compound & symmetry & theory & Θ$_D$ (elastic) [K] \\
\hline
MoCu2Al & P4mm & PBEsol & 418.2 \\
Cd1 Mg1 Se4 Zn2 & R3m & PBEsol & 230.2 \\
Mg1 Ru2 W1 & P4/mmm & PBEsol & 403.6 \\
Ga1 Ta1 Ti1 Zn1 & I-4m2 & PBEsol & 357.3 \\